CaZnP (space group C2/m, no. 12), +3% uniaxial strain along [010] by HSE06 → longest Ca–X distance (X = first-shell neighbor) 3.269 Å, mean transverse normal strain -0.865 %
Ca2RhCuGa (space group Imm2, no. 44), at 1 GPa by r2SCAN → longest Ca–X distance (X = first-shell neighbor) 3.555 Å, volume change -1.490 %
Ca3SiO (space group Imma, no. 74), -2% biaxial strain in the (001) plane by HSE06 → longest Ca–X distance (X = first-shell neighbor) 2.349 Å, strain along the (001) plane normal 1.008 %
KCaI2Br (space group P1, no. 1), +3% biaxial strain in the (001) plane by r2SCAN → longest Ca–X distance (X = first-shell neighbor) 3.236 Å, strain along the (001) plane normal -3.261 %